rock-salt HfN (space group #225), -3.6% equibiaxial strain in (110)
functional: PET-OMAD-S (machine-learned potential)
elastic strain energy: 49.60 meV atom⁻¹
direction-averaged in-plane stress σip (positive for tension): -20.42 GPa